Calculated properties

Si on an Al site at the Σ3 (112)[1-10] symmetric tilt grain boundary of L1_2-ordered Al3Sc, on an Al site at a distance of 0.3 Å from the grain boundary plane, 1 solute atom per 1.64 nm² of boundary by r2SCAN meta-GGA (remark: not checked against measurements) => segregation energy from a substitutional site in bulk Al3Sc (negative if bound) -0.52 eV